First-principles data

HSE gives the complex formed by a substitutional tin impurity at the indium site and a substitutional zinc impurity at the indium site (Sn_{In}–Zn_{In}) in cubic indium(III) oxide (defect charge +1, S = 1/2, In positions (6 × O, d_avg = 2.19 Å) and (6 × O, d_avg = 2.19 Å), ~C1 point symmetry) (remark: a lower, rearranged state exists) a combined contribution of all indium atoms to the net spin magnetisation of -0.03 electrons, a combined contribution of all oxygen atoms to the net spin magnetisation of 1.02 electrons, a combined contribution of all tin atoms to the net spin magnetisation of 0.00 electrons and a combined contribution of all zinc atoms to the net spin magnetisation of 0.00 electrons.